First-principles data

When Co$_{21}$NiPt$_{2}$ in #71 is calculated with r²SCAN, the net magnetic moment μ is 1.7 μB/atom.